DFT results

Formula & Space group & System & Theory & Remark & Result \\
\hline
3C-SiC & F$\bar{4}$3m, #216 & substitutional Ag on the Si site, 3C polytype, charge -2, spin 1/2, about C3v symmetry, nucleus: Si with 4 C at 1.84 to 1.91 Å, 1.84 Å from the atom with the most spin, mean of 3 alike & DFT-HSE06 & - & ∫(ρ↑ − ρ↓) dV over the atom's Voronoi cell 0.008 electrons; PAW-sphere s spin population of the atom -0.003 electrons; integrated p spin density inside the atomic PAW sphere -0.006 electrons; N$_d$↑ − N$_d$↓ in the atom's PAW sphere 0.009 electrons \\
monoclinic HfO$_2$ & P2$_1$/c, #14 & substitutional C on the O site complexed with substitutional Lu on the Hf site, charge 0, spin 1/2, on the O site with 3 Hf at a mean 2.08 Å, about C1 symmetry, nucleus: Hf with 7 O at 2.05 to 2.22 Å, 3.07 Å from the atom with the most spin & r2SCAN on HSE06 geometries & - & ∫(ρ↑ − ρ↓) dV over the atom's Voronoi cell 0.008 electrons \\
HfZrO$_4$ (hafnium zirconium oxide) & Pc, #7 & substitutional F on the O site complexed with substitutional La on the Zr site, polar orthorhombic phase, Hf and Zr in alternate (001) planes, charge -1, spin 1/2, on the O site with 1 Hf and 2 Zr at a mean 2.11 Å, about C1 symmetry, nucleus: La with 7 O at 2.21 to 2.91 Å and 1 F at 2.45 Å, part of the defect, 4.02 Å from the atom with the most spin & DD-PBE0 on HSE06 geometries & this charge is never the stable one & ∫(ρ↑ − ρ↓) dV over the atom's Voronoi cell 0.001 electrons \\